Crystal  Symmetry  Case  Functional  Remark  IP [eV]  experiment
PbZnTe2 (lead zinc telluride)  -  two-dimensional (2D) nanosheet  HISS  doubtful  6.04  -
YAgS2 (yttrium silver sulfide)  C2/m, #12  (001) surface plane, d_slab = 12.2 Å  r2SCAN+D3(BJ)-ATM+SOC  -  5.51  -
HfSn2S6 (hafnium tin sulfide)  P-31m, #162  two-dimensional (2D) nanosheet, 3 layers thick  HSE06+D3  -  7.50  -
Al2O3  P63/mmc  (10-10) surface, 5.2 Å film  LDA  -  6.82  -
CdSbO2Cl(010) slab  P21/m, #11  d_slab = 6.0 Å  vdW-DF3-opt1  -  6.13  -
ScGeBiTe4  R3m  sheet, 1 layer  SCAN  doubtful  5.98  -
CaF2  Fm-3m  (311) surface, 9.8 Å film  HSEsol  -  8.96  CaF2 (Fm-3m): ionisation energy 11.96 eV (printed as work function, counted from valence band top)
SrNiF6 (strontium nickel fluoride)  R-3m, #166  (11-20) surface plane, d_slab = 7.1 Å  r2SCAN-L  -  8.93  -
ScBr3 (scandium bromide)  -  two-dimensional (2D) nanosheet  PBEsol  -  7.21  -
BiSb3S3Te3  Pm, #6  two-dimensional (2D) nanosheet, 1 ML  HISS+SOC  doubtful  5.64  -
MnGe4Se5  I4  (100) surface, 8.7 Å film  r2SCAN  -  4.27  -
hexagonal Be3N2(10-10) slab  -  d_slab = 4.9 Å  PBEsol  -  5.12  -
CuTa2O6 (copper tantalum oxide)  Imm2, #44  (100) surface plane, d_slab = 11.3 Å  PBEsol  -  6.66  -
BiSrBS4(001) slab  C2/m, #12  d_slab = 14.6 Å  HSE06  -  6.37  -
HfZrS2Se2  C2/m  sheet, 2 layers  r2SCAN+rVV10  -  6.22  -
GeSiS3  P21/c  sheet, 1 layer  r2SCAN  -  6.11  -
pyrite LiO2(001) slab  -  d_slab = 9.6 Å  r2SCAN  -  5.08  -
In2SiS3  P-1  sheet, 2 layers  r2SCAN+rVV10  -  5.07  -
Mo2SSeTe2  Cm, #8  two-dimensional (2D) nanosheet, 1 ML  SCAN+rVV10  doubtful  5.27  -
MgAgCl3 (magnesium silver chloride)  P-31m, #162  (10-10) surface plane, d_slab = 22.7 Å  N12  -  7.25  -
Rb2AuCuTe2 (rubidium gold copper telluride)  C2/m, #12  (010) surface plane, d_slab = 8.1 Å  r2SCAN  -  3.06  -
CdGa2SnO6 (cadmium gallium tin oxide)  C2/c, #15  (001) surface plane, d_slab = 8.3 Å  LDA  -  6.48  -
AgPbSeF  P4/nmm  (100) surface, 12.3 Å film  HSE06  -  5.25  -
Pb5STe4(11-20) slab  R-3m, #166  d_slab = 4.5 Å  HSE06  -  5.05  -